DFT results

gaseous MoBr2(CO)3, name: dibromotricarbonylmolybdenum; PBE0-D3(BJ)//ωB97X-D3(BJ) (remark: not checked against measurements; a ground state's spin is unsure); vertical IP: 8.63 eV; IP_ad: 8.29 eV; vertical electron affinity (VEA): 2.50 eV; adiabatic electron affinity EA_ad: 3.30 eV